We ran HSE06 on a Co_Si center in orthorhombic Si2N2O (Cmc21) (charge -2, spin 3/2, about C1 symmetry, nucleus: Si with 1 O at 1.64 Å and 3 N at 1.64 to 1.74 Å, 2.98 Å from the atom with the most spin) (remark: the isotropic part lacks core polarization) and found that its smallest-magnitude principal value of the ²⁹Si hyperfine tensor is -0.20 MHz, its intermediate-magnitude principal value of the ²⁹Si hyperfine tensor is -0.66 MHz and its silicon-29 hyperfine interaction along the principal axis of strongest coupling is -1.96 MHz.

We ran HSE06 on a Zn_Si center in 3C-SiC (3C polytype, charge -1, spin 1/2, about C3v symmetry, nucleus: Si with 4 C at 1.84 to 1.90 Å, 4.93 Å from the atom with the most spin, mean of 3 alike) (remark: the isotropic part lacks core polarization) and found that its smallest-magnitude principal value of the ²⁹Si hyperfine tensor is -1.30 MHz, its intermediate-magnitude principal value of the ²⁹Si hyperfine tensor is -1.56 MHz and its silicon-29 hyperfine interaction along the principal axis of strongest coupling is -5.58 MHz.

When the C_Si–Ti_Si center in β-Si3N4 (charge -1, spin 1/2, about Cs symmetry, nucleus: Si with 4 N at 1.68 to 1.76 Å, 3.01 Å from the atom with the most spin, mean of 2 alike) is calculated with HSE06 (remark: the isotropic part lacks core polarization), the smallest-magnitude principal value of the ²⁹Si hyperfine tensor is -8.09 MHz, the intermediate-magnitude principal value of the ²⁹Si hyperfine tensor is -9.29 MHz and the silicon-29 hyperfine interaction along the principal axis of strongest coupling is -9.42 MHz.

We ran HSE06 on a Mg_i center in Si-I (charge +1, spin 1/2, about Td symmetry, nucleus: Si with 4 Si at 2.36 Å, 7.09 Å from the atom with the most spin, mean of 4 alike) (remark: probably depends on the cell's size; sensitive to the k-mesh; rough, as it's sensitive to the k-mesh; the isotropic part lacks core polarization) and found that its smallest-magnitude principal value of the ²⁹Si hyperfine tensor is -8.27 MHz, its intermediate-magnitude principal value of the ²⁹Si hyperfine tensor is -8.27 MHz and its silicon-29 hyperfine interaction along the principal axis of strongest coupling is -8.47 MHz.